Ti2CrCo [Fm-3m]
functional: r2SCAN
small-sphere absorption in water over the 400–700 nm range: 13 μm²/μm³
small-sphere absorption in water over the 700–1350 nm range: 4.5 μm²/μm³

Cu-Ag-Au compound Cu5AgAu4 [Pmmm]
functional: r2SCAN
small-sphere absorption in water over the 400–700 nm range: 31 μm²/μm³
small-sphere absorption in water over the 700–1350 nm range: 1.2 μm²/μm³